DFT results

a free-standing (112) film of 8 cation layers cut from tetragonal (P42/nmc) ZrO2, indexed on a 3.6 × 3.6 × 5.2 Å cell, with 1 HCl taken up on each face per 37 Å² cell by one-shot HSE06 on r²SCAN+rVV10 orbitals and geometries (remark: not checked against measurements) => energy of the crystal that it was cut from relative to the bulk monoclinic (P21/c) phase 96.6 meV per cation
a free-standing (001) film of 6 cation layers cut from tetragonal (P42/nmc) HfO2, indexed on a 3.6 × 3.6 × 5.2 Å cell, with 2 H2O taken up on each face per 25 Å² cell by HSE06 on r²SCAN+rVV10 geometries (remark: not checked against measurements) => energy of the crystal that it was cut from relative to the bulk monoclinic (P21/c) phase 154.7 meV per cation